HISS gives an interface-adjacent O vacancy in the Al2O3/4H-SiC(0001) heterostructure (4.3 Å into the amorphous Al2O3 from interface 2, the C face, (000-1), of 4H-SiC against Al2O3, at a site bonded to 3 Al, Fermi level at the VBM of 4H-SiC, against O2 molecules) (remark: one site in one model; not checked against measurements) a formation energy (charge +1) of 4.09 eV and a formation energy (charge 0) of 5.98 eV. PBEsol on r2SCAN geometries predicts that an excess Sb atom dissolved in porous OSG (SiCOH) at two methyl groups per three Si (charge +2, Fermi level at mid-gap, mean over cells' lowest sites) (remark: not checked against measurements; the glass is a bond-switching model) has a solution energy (against bulk Sb) of 5.61 eV and a solution energy (against a free Sb atom) of 2.51 eV. optB86b-vdW predicts that a stack of α-In2Se3-type In2S3 (fourfold side up), α-In2Se3-type In2S3 (fourfold side down) and α-In2Se3-type In2S3 (fourfold side down) (bottom to top) in AcBbA BcCaB CaAbC stacking (sites lettered from the bottom, anions in capitals) (remark: not checked against measurements) has a lattice constant (fixed at the lone layer's) of 3.882 Å. scalar-relativistic r2SCAN predicts that an isolated Nb⁰–La⁰ atom pair (lowest electronic state found, head-on collision, by centre-of-mass energy) (remark: not checked against measurements) has a distance of closest approach (at 300 eV) of 0.966 Å, a distance of closest approach (at 1000 eV) of 0.708 Å and a distance of closest approach (at 3000 eV) of 0.510 Å. rev-vdW-DF2//r2SCAN+rVV10 gives the etch step *Ru + *OH + HBr(g) → *Ru-Br + H2O(g) (HBr turning OH into H2O; once the site has reacted with 1 HBr) on Ru(0001), with a quarter layer of O in hcp hollows (2×2) (1.01 nm² cell) (remark: not checked against measurements; a better way to the gas may need less; other bonds change too; the reference surface relaxed to a lower form) a desorption energy of the gaseous product of 0.29 eV. optB88-vdW//rev-vdW-DF2 gives the transformation of surface-bound Mo(NH2)Cl into surface-bound Mo(HCl)(NH) on the Mo/N-terminated (001) facet of β-phase Mo2N (remark: the same calculation in rev-vdW-DF2 missed its lab check; the program warned about an electronic state) an activation barrier from the adsorbed reactant of 2.80 eV. r2SCAN-D4/SMD//B3LYP-D4 with no outer waters predicts that the aqueous conversion of [TaO(C6H4O2)(OH)2(H2O)]⁻ (distorted octahedral, singlet, ligand bound by 2 phenolic O) to [TaO(C6H4O2)(OH)2]⁻ (square pyramidal, singlet, ligand bound by 2 phenolic O) (balanced by liquid water; ligand, in any protonation state: catecholate) (remark: not checked against measurements) has a standard Gibbs energy change at 25 °C of 8.3 kJ/mol. transition-state theory on PBE0-D3(BJ) predicts that the gas-phase reaction Sb(OEt)3 + NH3 → Sb(NH2)(OEt)2 + EtOH (remark: not checked against measurements; the barrier from the reactants' complex may be much higher) has a log10 of the rate per molecule in s⁻¹ under 100 Pa of the co-reactant (200 °C) of -5.7, a log10 of the rate per molecule in s⁻¹ under 100 Pa of the co-reactant (300 °C) of -4.5 and a log10 of the rate per molecule in s⁻¹ under 100 Pa of the co-reactant (400 °C) of -3.5.